First-principles data

We ran r2SCAN+rVV10 on rutile TiO2 with 1 Sn for Ti in 8 formula units ((110) film clamped to the lattice of SnO2, space group Cm, the ideal rutile cell's axes a ≤ b) (remark: this method missed its lab check; the cell is polar, so this may be a frozen ferroelectric's response; r2SCAN+rVV10 missed a lab check of how strain shifts anatase's soft mode; undoped rutile TiO2 comes out much too soft) and found that its frequency of the soft mode polarized along a is 197 1/cm, its soft-mode frequency ω_s in the b direction is 197 1/cm, its soft-mode frequency ω_s in the c direction is 134 1/cm, its fractional soft-mode contribution to ε_ion along a is 0.23, its Δε_soft/ε_ion along b is 0.23 and its soft-mode dielectric strength normalised to the sum over all polar phonons (E ∥ c) is 0.30.
We ran DFT (PBEsol) on the perovskite phase of SrHfO3 ((001) film at 0% biaxial strain, space group Pnma, pseudocubic axes a ≤ b) (remark: the same calculation in r2SCAN+rVV10 missed its lab check; r2SCAN+rVV10 missed a lab check of how strain shifts anatase's soft mode) and found that its frequency of the soft mode polarized along a is 132 1/cm, its soft-mode frequency ω_s in the b direction is 123 1/cm, its soft-mode frequency ω_s in the c direction is 132 1/cm, its fractional soft-mode contribution to ε_ion along a is 0.11, its Δε_soft/ε_ion along b is 0.25 and its soft-mode dielectric strength normalised to the sum over all polar phonons (E ∥ c) is 0.11.
We ran DFT-LDA on the rutile phase of TiO2 ((110) film strained 25% of the way to the lattice of RuO2, space group Cmmm, the ideal rutile cell's axes a ≤ b) (remark: the same calculation in r2SCAN+rVV10 missed its lab check; functionals disagree on whether it's polar; r2SCAN+rVV10 missed a lab check of how strain shifts anatase's soft mode; undoped rutile TiO2 comes out much too soft) and found that its frequency of the soft mode polarized along a is 112 1/cm, its soft-mode frequency ω_s in the b direction is 112 1/cm, its soft-mode frequency ω_s in the c direction is 75 1/cm, its fractional soft-mode contribution to ε_ion along a is 0.56, its Δε_soft/ε_ion along b is 0.56 and its soft-mode dielectric strength normalised to the sum over all polar phonons (E ∥ c) is 0.27.
When Ruddlesden-Popper Sr2TiO4 with 1 La for Sr and 1 Na for Sr in 4 formula units (lowest arrangement found, stress-free, space group Cm, the ideal Ruddlesden-Popper cell's axes a ≤ b) is calculated with DFT (PBEsol) (remark: the same calculation in r2SCAN+rVV10 missed its lab check; the cell is polar, so this may be a frozen ferroelectric's response), the frequency of the soft mode polarized along a is 103 1/cm, the soft-mode frequency ω_s in the b direction is 143 1/cm, the soft-mode frequency ω_s in the c direction is 212 1/cm, the fractional soft-mode contribution to ε_ion along a is 0.11, the Δε_soft/ε_ion along b is 0.39 and the soft-mode dielectric strength normalised to the sum over all polar phonons (E ∥ c) is 0.12.
We ran r2SCAN+rVV10 on the Ruddlesden–Popper (RP) compound Sr4Ti3O10 ((001) film clamped to the lattice of SrMoO3, space group Aea2, the ideal Ruddlesden-Popper cell's axes a ≤ b) (remark: this method missed its lab check; the cell is polar, so this may be a frozen ferroelectric's response; its symmetry isn't settled; r2SCAN+rVV10 missed a lab check of how strain shifts anatase's soft mode) and found that its frequency of the soft mode polarized along a is 101 1/cm, its soft-mode frequency ω_s in the b direction is 101 1/cm, its soft-mode frequency ω_s in the c direction is 180 1/cm, its fractional soft-mode contribution to ε_ion along a is 0.56, its Δε_soft/ε_ion along b is 0.56 and its soft-mode dielectric strength normalised to the sum over all polar phonons (E ∥ c) is 0.27.
When TiO2 in the rutile structure with Y on 2 of the Ti sites and 1 O site left vacant in 8 formula units (lowest arrangement found, (110) film clamped to the lattice of RuO2, space group Cm, the ideal rutile cell's axes a ≤ b) is calculated with r2SCAN+rVV10 (remark: this method missed its lab check; the rutile cell is partly reconstructed; for one orientation of the dopants; the cell is polar, so this may be a frozen ferroelectric's response; r2SCAN+rVV10 missed a lab check of how strain shifts anatase's soft mode; undoped rutile TiO2 comes out much too soft), the frequency of the soft mode polarized along a is 146 1/cm, the soft-mode frequency ω_s in the b direction is 134 1/cm, the soft-mode frequency ω_s in the c direction is 71 1/cm, the fractional soft-mode contribution to ε_ion along a is 0.18, the Δε_soft/ε_ion along b is 0.20 and the soft-mode dielectric strength normalised to the sum over all polar phonons (E ∥ c) is 0.25.
We ran DFT-LDA on rutile-phase TiO2 containing 4 Ga and 4 Sb in place of Ti atoms per 8 formula units (lowest arrangement found, stress-free, space group P-421m, the ideal rutile cell's axes a ≤ b) (remark: the same calculation in r2SCAN+rVV10 missed its lab check; undoped rutile TiO2 comes out much too soft) and found that its frequency of the soft mode polarized along a is 251 1/cm, its soft-mode frequency ω_s in the b direction is 251 1/cm, its soft-mode frequency ω_s in the c direction is 323 1/cm, its fractional soft-mode contribution to ε_ion along a is 0.64, its Δε_soft/ε_ion along b is 0.64 and its soft-mode dielectric strength normalised to the sum over all polar phonons (E ∥ c) is 0.15.
When a perovskite cell of 8 SrTiO3 units with co-substitution of 1 Sr by La and 1 Ti by Ga (one quasi-random cell, stress-free, space group P1, pseudocubic axes a ≤ b ≤ c) is calculated with DFT (PBEsol) (remark: the same calculation in r2SCAN+rVV10 missed its lab check; functionals disagree on how polar it is; the cell is polar, so this may be a frozen ferroelectric's response; omits the quantum motion that keeps real SrTiO3 non-polar), the frequency of the soft mode polarized along a is 63 1/cm, the soft-mode frequency ω_s in the b direction is 35 1/cm, the soft-mode frequency ω_s in the c direction is 35 1/cm, the fractional soft-mode contribution to ε_ion along a is 0.31, the Δε_soft/ε_ion along b is 0.22 and the soft-mode dielectric strength normalised to the sum over all polar phonons (E ∥ c) is 0.37.